Simulation summary

| Crystal | Space group | Case | Theory | Remark | Result |
|---|---|---|---|---|---|
| amorphous SiC:H dielectric whose H atomic fraction is 42% (represented by Si₄₀C₄₄H₆₀) | - | reaction Si-H + HF → Si-F + H2 of one molecule with one Si-H bond, one typical site, r(Si–H) = 1.48 Å, CN of attacked Si = 1 H + 3 C, CN of leaving H = 1 Si | PBE0-D3(BJ) on r2SCAN+rVV10 geometries | not checked against measurements; the glass is a bond-switching model | energy of the molecule beside the bond before it reacts (relative to the free gas and the empty glass) -0.29 eV |
| amorphous Al2O3 with 7.2 OH per nm² | - | reaction [C5H9O2]* + MoCl5 → Cl* + [C5H9O2]MoCl4 at a full inhibitor layer of pivalic acid (bound by tBuCOOH + OH* → C5H9O2* + H2O; 3.6 per nm²), less one molecule per cell,, 1.11 nm² cell | HSE06-D3(BJ)//r2SCAN+rVV10 | not checked against measurements; from a constrained structure, not a true saddle; one patch of a glass that a learned potential made; the slab has a lower form | transition-state energy (relative to the separated reactants) 0.43 eV; activation barrier (from the adsorbed state) 1.38 eV |
| one adsorbed Cu atom at an A-type step (square microfacet) of Cu(111) with an alternating Cu–Ag step edge | - | - | transition-state theory on RPBE with r2SCAN+rVV10's prefactor | the same calculation in r2SCAN+rVV10 missed its lab check on barriers; the added element's arrangement is assumed | rate per path of hopping along the step's foot (25 °C) 2e+08 s⁻¹; rate per path of hopping along the step's foot (100 °C) 1.4e+09 s⁻¹; rate per path of hopping along the step's foot (250 °C) 1.3e+10 s⁻¹; rate per path of hopping along the step's foot (400 °C) 4.4e+10 s⁻¹ |
| reaction W((CH3)3CN)2* → W((CH3)3CN)* + (CH3)3CN* on Si-terminated tetragonal WSi2(112) | - | - | harmonic transition-state theory on optB88-vdW//rev-vdW-DF2 | the same calculation in rev-vdW-DF2 missed its lab check on barriers; a much lower path may exist | log10 of the forward rate constant in s⁻¹ (200 °C) -5.3; log10 of the forward rate constant in s⁻¹ (300 °C) -2.1; log10 of the forward rate constant in s⁻¹ (400 °C) 0.2; log10 of the backward rate constant in s⁻¹ (300 °C, per site at unit coverages) -1.5 |
| CH₂C(O)CHCO on Rh(111) | - | - | r2SCAN+rVV10//rev-vdW-DF2 | the same calculation in rev-vdW-DF2 missed its lab check; the slab's lower magnetic state isn't used | formation energy (against CH4(g), H2O(g) and H2(g)) 4.57 eV |
| HfCl4 adsorbed on GaAs(100)-(2×2), ending in As-S pairs | - | coverage 0.78 per nm², intact | rev-vdW-DF2//r2SCAN+rVV10 | not checked against measurements | adsorption energy (negative if bound) -0.79 eV |
| Ag_Co defect 4.1 Å beneath the Al/Co-terminated (110) surface of CoAl | - | - | BEEF-vdW on rescaled rev-vdW-DF2 geometries | the same calculation in rev-vdW-DF2 missed its lab check on pure metals | substitution energy (Ag taken from solid Ag, Co returned to ferromagnetic solid Co) 2.16 eV |
| amorphous SiO₂ with a surface F coverage of 4.1 nm⁻² | - | etch step (*O)SiF3 + H2O(g) → *OH + SiF3(OH)(g) (H2O breaking the last Si-O back bond; once the site has reacted with 1 HF), four-coordinate Si site, Si-F = 1.56/1.57/1.57 Å and Si-O = 1.61 Å in the initial state, 1.61 Å bond dissociates, 1.45 nm² periodic cell | RPBE//r2SCAN+rVV10 | r2SCAN+rVV10 missed its lab check on barriers; one patch of a glass that a learned potential made; one site of one small amorphous model; the surface is metastable, as it has a lower form | activation barrier (from the adsorbed state) 1.02 eV; transition-state energy (relative to the separated reactants) 1.07 eV; reverse barrier (from the adsorbed products) 1.36 eV; overall barrier (largest rise from any state to a later one, desorption included) 1.07 eV |
| the gas-phase dissociative electron attachment e⁻ + ZnClBr → ZnCl⁻ + Br | - | - | PBE0-D3(BJ)//ωB97X-D3(BJ) | not checked against measurements | thermochemical threshold energy at 0 K 1.76 eV |
| (Si, Sn) co-doped monoclinic ZrO₂ (P21/c) with 6.25% Si and 6.25% Sn on the cation sites | - | zero external stress, random alloy modelled by one Zr₂₈Si₂Sn₂O₆₄ SQS | LDA | not checked against measurements; a more distorted form of the stress-free monoclinic phase is lower | shortest edge of the pseudocubic cell 5.061 Å; middle edge of the pseudocubic cell 5.095 Å; longest edge of the pseudocubic cell 5.298 Å |
| wurtzite AlN alloyed with Zn and Zr at 8.33% and 8.33% of the cation sites, respectively | - | (0001) monodomain film, in-plane biaxial strain +3%, a single quasi-random Al₄₀Zn₄Zr₄N₄₈ configuration | GGA-PBEsol | the same calculation in r2SCAN+rVV10 missed its lab check | piezoelectric constant d33,f of a clamped film (along its normal) 12.76 pm/V |
| 2H-AlN | - | N-site Cl, charge -1, spin 1/2, about Cs symmetry, nucleus: Cl with 4 Al at 2.10 to 2.36 Å, part of the defect, 2.31 Å from the atom with the most spin | DD-PBE0 on HSE06 geometries | the sign means little, as η is near 1 | quadrupole coupling eQVzz/h of ³⁵Cl -2.08 MHz |
| RuSi | Pm-3m | free-standing 0.76 nm thick (111) film, 9 atomic layers thick, Si-terminated top and bottom, current in the [10-1] direction at 300 K | PBEsol on rescaled r2SCAN geometries | not checked against measurements | ballistic conductance per width 6.70 G₀/nm; ballistic conductance per cross-sectional area 0.686 ×10¹⁵ S/m²; ratio to the bulk's ballistic conductance per area 1.52; ratio to the bulk's conductivity (at the same constant relaxation time) 0.821 |
| phosphosilicate glass (P/Si molar ratio 0.125, simulated as Si₃₂P₄O₇₄) | - | reaction P-O + NH3 → P-NH2 + H-O of one molecule with one P-O bond, one bond selected for low ETS, r = 1.59 Å, CN(attacked P) = 4 O, CN(leaving O) = 2 P, θ(P–O–P) = 132° | r2SCAN on r2SCAN+rVV10 geometries | the same calculation in r2SCAN+rVV10 missed its lab check on reaction energies; the glass is a bond-switching model | reaction energy (from the free gas and the empty glass, negative if favourable) 0.17 eV |
| beta-Ga₂O₃ | C2/m | O-site As, charge 0, spin 1/2, on the O site with 3 Ga at a mean 1.91 Å, about Cs symmetry, nucleus: O with 3 Ga at 1.86 to 1.95 Å, 2.81 Å from the atom with the most spin, mean of 2 alike | HSE | this charge is never the stable one | net p spin on the atom (in its PAW sphere) 0.047 electrons |
| H/Si(100)-(2×1) at 1 ML coverage (one H on each dimerized Si) | - | band of the umbrella of CH3 bonded to C (one mode per cell) at the reacting site after the step Si-H* + Si(nPr)(OMe)3 → Si-Si(nPr)(OMe)2* + MeOH, lateral cell size 1.2 nm² | GGA-PBEsol | the product may have lower forms | harmonic wavenumber 1333 cm-1 |
| single titanium adatom on suspended monolayer MoSe₂ (1H polytype) without defects | - | - | r2SCAN+rVV10 | this method missed its lab check; a lower state that displaces an atom of the sheet isn't counted | binding energy (at its deepest site, against the free atom, positive if bound) 2.46 eV; energy relative to bulk Ti (at its deepest site) 2.42 eV |
| near-interface Si dangling bond with three N back-bonds at Si₃N₄ on both polar faces of GaN | - | 5.1 Å into the amorphous Si3N4 from interface 2, the N face, (000-1), of GaN against Si3N4, total charge 0, reaction: Si• + HF → Si-F + H | LC-ωPBE | one path at one site in one model; not checked against measurements | energy of the final state relative to the neutral dangling bond alone and HF in the gas -0.51 eV; reaction energy from separated reactants to separated products -0.72 eV |
| monoclinic HfO2 | P21/c | interstitial Rh, net spin 0 μB at charge +1 and 1 μB at charge 0 | HISS | one charge is never the lowest (negative U); a lower electronic state was found; the host also self-traps holes; such values missed their lab check | emission width at 0 K (hole capture at charge 0) 0.55 eV |
| wurtzite AlN alloyed with Mg and Ge at 12.5% and 12.5% of the cation sites, respectively | - | zero external stress, random alloy modelled by one Al₃₆Mg₆Ge₆N₄₈ SQS, no domain walls | HSE | not checked against measurements | elastic constant C11 370 GPa; elastic constant C12 132 GPa; elastic constant C13 103 GPa; elastic constant C33 347 GPa; elastic constant C44 111 GPa |
| Sn–Xe pair (neutral atoms, isolated) | - | different orbitals for different spins, lowest state found | scalar-relativistic r2SCAN | - | expectation value of S² (0.8 Å apart) 2.39; expectation value of S² (0.9 Å apart) 2.01; expectation value of S² (1 Å apart) 2.02; expectation value of S² (1.1 Å apart) 2.02; expectation value of S² (1.2 Å apart) 2.02; expectation value of S² (1.3 Å apart) 2.01 |
| Mo–Rh pair (neutral atoms, isolated) | - | lowest-energy state found, classical scattering from the repulsive branch, as a function of c.m. collision energy | scalar-relativistic r2SCAN | not checked against measurements | momentum-transfer cross section (at 100 eV) 4.45 Å²; momentum-transfer cross section (at 300 eV) 3.00 Å²; momentum-transfer cross section (at 1000 eV) 1.78 Å²; momentum-transfer cross section (at 3000 eV) 0.956 Å² |
| breaking of the Ga-O bond in a cluster model of Ga₂O₃, Ga(OH)₂(H₂O)-OGa(OH)₂(H₂O), on reaction with Cl⁻ in the aqueous phase | - | 3 additional explicit water molecules, 1 M etchant, pathway in which the metal first binds the incoming group | ωB97M-V/SMD//B3LYP-D4 | this method missed its lab check; the metal has fewer neighbors than in many solids, so may react far more easily than its film; the metal may hold too few waters; ωB97M-V's barriers on metals are below measured ones; forms with a further bridge, which can be much lower, were left out | gas-phase electronic part of the Gibbs energy barrier at 25 °C 35.6 kJ/mol; continuum solvation part of the Gibbs energy barrier at 25 °C -10.6 kJ/mol; zero-point part of the Gibbs energy barrier at 25 °C -2.1 kJ/mol; thermal enthalpy part of the Gibbs energy barrier at 25 °C -2.2 kJ/mol; entropic (-TΔS) part of the Gibbs energy barrier at 25 °C 4.7 kJ/mol |
| the aqueous oxidation of the Si-Si bond of SiH2(SiH3)-SiH3 (a cluster model of silicon) by H2O2 with H3O⁺ | - | 3 further explicit waters, etchant at 1 mol/L, its parts already together, one-step oxidation | DLPNO-CCSD(T)/CBS//B3LYP-D4 plus ωB97M-V/SMD solvation | this method missed its lab check | Gibbs energy barrier at 25 °C (largest rise from the reactants or any minimum reached first) 125.5 kJ/mol; log10 of the Eyring rate per bond in s⁻¹ (25 °C, 1 mol/L of preassociated etchant) -9.2 |